First-principles data

formula & space group & case & method & remark & E − E$_{ref}$ per 38-atom cell (ref. = spin state with local moments up to 0.3 μB and a summed moment of 1.57 μB) [eV] \\
\hline
RuAl & Pm-3m & free-standing 1.47 nm diameter [100] nanowire, 38 atoms/cell, cell formula Al$_{19}$Ru$_{19}$, competing magnetic solution, m$_{max}$ = 0.83 μ_B, Σm_i = 4.1 μ_B & RPBE on rescaled r2SCAN geometries & functionals differ widely on its moments & 0.006 \\